{"formula": "zinc germanate", "sg": "No. 91", "case": "calculated at 600 K", "xc": "r2SCAN", "frequency below which heat is carried in 100 nm grains (50%) [cm-1]": 68, "frequency below which heat is carried in 100 nm grains (90%) [cm-1]": 177}
{"formula": "monoclinic iron(III) niobate", "sg": "No. 13", "case": "calculated at 300 K", "xc": "r²SCAN+U", "frequency below which heat is carried in 100 nm grains (50%) [cm-1]": 113, "frequency below which heat is carried in 100 nm grains (90%) [cm-1]": 306}
{"formula": "Sr₂AgF₆", "sg": "No. 64", "case": "calculated at 300 K", "xc": "r2SCAN", "frequency below which heat is carried in 100 nm grains (50%) [cm-1]": 52, "frequency below which heat is carried in 100 nm grains (90%) [cm-1]": 218}
{"formula": "rhombohedral La2NiMnO6", "sg": "R-3", "case": "at 600 K", "xc": "r²SCAN+U", "frequency below which heat is carried in 100 nm grains (50%) [cm-1]": 119, "frequency below which heat is carried in 100 nm grains (90%) [cm-1]": 430}